DFT results

second reaction intermediate for Si–N bond cleavage by H3PO4 in the silicon nitride cluster model SiF3-NHSiH3 in aqueous solution, 2 further explicit waters, etchant at 1 mol/L, associative path; at this point: adduct | B3LYP-D4/C-PCM | d(Si–N) for the bond to the leaving group 1.944 Å | Si–O distance to the incoming group 1.655 Å | angle between the newly bound group and the leaving group at the reaction center 88 deg
breaking of the Ga-O bond in a cluster model of Ga2O3, Ga(OH)F(H2O)-OGa(OH)2(H2O), by aqueous H2O2 along a pathway that preserves the latter's O-O bond, extra explicit waters: 3, etchant: 1 M, path: new group binds to the metal first | r2SCAN-D4/SMD//B3LYP-D4 (remark: this method missed its lab check; the change with temperature is unreliable; the metal has fewer neighbors than in many solids, so may react far more easily than its film; the metal may hold too few waters; ωB97M-V's barriers on metals are below measured ones; forms with a further bridge, which can be much lower, were left out) | log10 of the pseudo-first-order Eyring rate constant per bond in s⁻¹ at 80 °C and 1 mol/L etchant 7.5
ordered Hf0.5Zr0.5O2 (Pc), Ta–Y defect pair (Ta_Hf–Y_Zr), ordered alloy, lowest-energy configuration for each charge state | DD-r2SCAN (remark: the supercell may bias an open shell's anisotropy; not checked against measurements) | lowest of the three principal elastic dipole components, charge -1, Fermi level pinned to the VBM (positive = lattice dilation) 3.2 eV | P2 (principal elastic dipole components ordered P1 ≤ P2 ≤ P3, positive = expansive), q = -1, EF = E_VBM 9.2 eV | largest principal value of the elastic dipole tensor in charge state -1 with the Fermi level at the VBM (positive for lattice expansion) 11.2 eV
cubic Y2O3 (Ia-3), Al on Y's site, on the Y site with 6 O neighbours at a mean 2.28 Å, net spin 0 μB at charge 0 and 1 μB at charge -1 | HISS (remark: the host also self-traps holes; such values missed their lab check) | emission bandwidth at 0 K for hole capture by a center of charge -1 0.57 eV
AlN(0001) with NH2 on three in four of the top Al atoms and NH3 on the rest, recoil ejection of Al(NH3) from the surface, Al(NH3) launched as a whole along the outward normal, its Al having 3 bonds to surface N and lying 2.54 Å below the outermost atom, 1.00 nm² surface cell, T = 0 K | r²SCAN (remark: not checked against measurements) | ΔE for removal of neutral Al(NH3) to infinity (all atoms frozen) 14.05 eV
an extra Ag atom in hydrogenated amorphous carbon (a-C:H) with 36% H, charge 0, mean over cells | r²SCAN (remark: the glass is a bond-switching model; charge or spin leaves the guest in some cells) | Bader charge on the silver (Ag) atom at the migration transition state 0.22 e | total spin moment at the transition state (TS) of the hop 1 Bohr magnetons | nearest-neighbour distance of Ag at the migration saddle point 2.07 Å | strain energy of the glass at the transition state of migration 1.68 eV
amorphous Nb2O5, reaction Nb-O + H2 → Nb-H + H-O of one molecule with one Nb-O bond, at one 3.99 Å bond picked for a low transition state, with the attacked Nb bonded to 6 O, and the leaving O to 2 Nb at angles of 55° and 167° to the bond | r2SCAN+rVV10 (remark: not checked against measurements; a learned potential made the glass; other bonds change too; the search is unsure in glasses with a metal; counted from a lower form of the glass) | pre-reaction complex (PRC) formation energy from the free gas molecule and the empty glass host -0.03 eV
tetragonal PbTiO3, Sc atom occupying a Pb lattice site (Sc_Pb) | DD-RSH-CAM (remark: less sure for a partly filled d or f shell; this method missed its lab check) | (+/0) donor level above the valence band 3.00 eV | (+/0) donor level below the conduction band 0.86 eV
cubic BN, Va_B-mediated Y_B diffusion, path: the lowest for long-range travel, charge -3 | HSE (remark: not checked against measurements) | ΔP_min, lowest principal value of the transition-state elastic dipole tensor less the orientational average of the ground-state one (P > 0 for expansion) -24.7 eV | intermediate principal value of the saddle-point elastic dipole tensor relative to the orientation-averaged ground state (positive = expansive) 4.7 eV | highest principal value of the activation elastic dipole tensor (saddle point minus orientation-averaged ground state, positive for expansion) 26.2 eV
aqueous cleavage of the Si-H bond of Si-H at a corner of a ten-atom cage cut from silicon and capped with H, as on a (111) face (a cluster model of silicon) by OH⁻ with N(CH3)4⁺, with 3 extra water molecules treated explicitly, 1 mol L⁻¹ preassembled etchant, via an associative pathway | ωB97M-V/C-PCM//B3LYP-D4 (remark: this method missed its lab check) | overall free-energy barrier ΔG‡ (25 °C, largest climb from the reactants or any earlier minimum) 72.7 kJ mol⁻¹ | log10(k_Eyring/s⁻¹) per bond at 25 °C with 1 mol/L pre-associated etchant 0.1
breaking of the Si–C bond in SiF3-CH2Si(OH)3 (model cluster for SiC or SiCO) by aqueous HF, explicit solvation by 3 further H2O, 1 mol dm⁻³ etchant, by an associative mechanism | PBE0-D3(BJ)/SMD//B3LYP-D4 (remark: this method missed its lab check; the change with temperature is unreliable) | log10 of the pseudo-first-order Eyring rate constant per bond in s⁻¹ at 80 °C and 1 mol/L etchant -8.1
amorphous Si2N2O with NH2, OH and NH at 1.7, 3.4 and 3.4 per nm² respectively, recoil ejection of Si(NH2) from the surface, centre-of-mass kick of 21.56 eV on Si(NH2) along the outward normal, anchored by 2 Si-O and 1 Si-N bonds, Si lying 2.33 Å under the highest atom, 1.18 nm² cell, 0 K, one trajectory | r2SCAN molecular dynamics (remark: a learned potential made the glass) | Δz of Si(NH2) at 5.59 fs 0.530 Å | Δz of Si(NH2) at 11.47 fs 1.02 Å | Δz of Si(NH2) at 19.14 fs 1.52 Å | Δz of Si(NH2) at 29.23 fs 2.06 Å | Δz of Si(NH2) at 39.73 fs 2.54 Å | Δz of Si(NH2) at 51.73 fs 3.02 Å
vitreous Zn2SiO4, reaction Zn-O + HF → Zn-F + H-O of one molecule with one Zn-O bond, at one 2.03 Å bond picked for a low product, with the attacked Zn bonded to 4 O, and the leaving O to 1 Si and 2 Zn at angles of 91° and 139° to the bond, in the product | r2SCAN+rVV10 (remark: a learned potential made the glass; other bonds change too; the molecule splits at another bond first; the attacked bond doesn't fully break) | Zn···O separation of the attacked centre and the leaving atom 2.47 Å | d(Zn–F) between the attacked atom and the F from the molecule 1.97 Å | distance between the attacking molecule's fluorine and the transferring hydrogen 2.47 Å | internuclear distance r from the migrating H to the leaving-group O 1.06 Å
SiH(CH3)3(ads) → SiH(CH3)2(ads) + CH3(ads) on O-covered Mo(110), initial O coverage 10.7 atoms nm⁻², simulation cell of 1.12 nm² in the surface plane | harmonic transition-state theory on RPBE//rev-vdW-DF2 (remark: the layer has a lower arrangement that the search missed; a lower path, on which other bonds change too, may exist; may be too fast, as any rise to the separated fragments isn't counted; further bonds break past the saddle) | log10 of the forward rate constant in s⁻¹ at 200 °C -12.6 | log10 of the forward rate constant in s⁻¹ at 300 °C -8.4 | log10 of the forward rate constant in s⁻¹ at 400 °C -5.4 | log10(sr) at 300 °C, with sr the reactive sticking coefficient without blocking by the layer -24.3
InP, Sr atom occupying an In lattice site (Sr_In), net charge -1 e | HSE | Sr self-force constant (same in all directions) 7.2 eV/Å²
short-circuited TiN(111)/wz-Al0.67Sc0.33N(0001)/TiN(111) heterostructure with each electrode terminated by its Ti plane, 8 cation planes thick, ordered alloy with zigzag chains of the rarer cation, rock-salt TiN strained to fit the film, abrupt single-domain model, with 1/3 N removed and 1/3 O added for each outermost cation at its top interface | RPBE on r2SCAN+rVV10 geometries (remark: not checked against measurements; the electrode is strained by up to 5.6%; such voltages were far off in lab checks, mostly with the wrong sign) | Vbi at D = 0 (top electron barrier minus bottom) -0.54 V